Calculated properties

Within DFT-r2SCAN, an ultrathin sheet of UO₂Cl is found to have a largest atomic spin magnetic moment of 0.857 μB. Br substituting for O (site 1 of 2) in ScAlO3 perovskite [Pnma] (1 in 24) was studied in r2SCAN+D3(BJ)-ATM (remark: doubtful: the cell, or its vacuum, may be too small for this result), where its largest atomic spin magnetic moment equals 0.321 μB. tetragonal Sr₂Mn₂OSe₂F₂ [I4/mmm] was studied in MS1, where its largest atomic spin magnetic moment equals 4.370 μB. the monoclinic K₂PuCl₆(110) surface [C2/m] (17.6 Å film) was studied in DFT-r2SCAN, where its largest atomic spin magnetic moment equals 4.333 μB. Within rVV10, monoclinic Na₂US₃ [C2/m] is found to have a largest atomic spin magnetic moment of 1.816 μB. K3FeO2 [P41212] was studied in PBEsol+SOC, where its largest atomic spin magnetic moment equals 2.735 μB and its maximum absolute local orbital moment equals 0.031 μB. Within HISS, the hexagonal YMnC₂(112̄0) surface [P6₃/mmc] (6.7 Å film) (remark: doubtful: the result may have an error that comes from the set-up or the analysis) is found to have a largest atomic spin magnetic moment of 3.288 μB. rhombohedral RbNdO₂ [R3̄m] was studied in DFT-HSE06, where its largest atomic spin magnetic moment equals 2.824 μB.